First-principles data

| Formula | Space group | System | Theory | Remark | Weakest principal component of the chromium-53 hyperfine interaction [MHz] | ⁵³Cr A-tensor principal component of second-largest magnitude [MHz] | Strongest principal component of the chromium-53 hyperfine interaction [MHz] | Core spin-polarisation contribution to the ⁵³Cr Fermi contact term [MHz] |
|---|---|---|---|---|---|---|---|---|
| zinc blende GaAs | #216 | Cr-for-Ga substitution (CrGa), charge -1, spin 2, about Cs symmetry, nucleus: Cr with 4 As at 2.48 to 2.51 Å, part of the defect and with the most spin | HSE06 | transition-metal guests' couplings missed their lab check; the orbital term is left out, and may be large | 6.28 | 16.6 | 19.3 | 50.6 |
| anatase TiO2 | #141 | Cr-for-Ti substitution (CrTi), charge -1, spin 3/2, about D2d symmetry, nucleus: Cr with 6 O at 1.97 to 1.98 Å, part of the defect and with the most spin | HSE06 | transition-metal guests' couplings missed their lab check; the orbital term is left out, and may be large | 31.6 | 31.9 | 31.9 | 54.1 |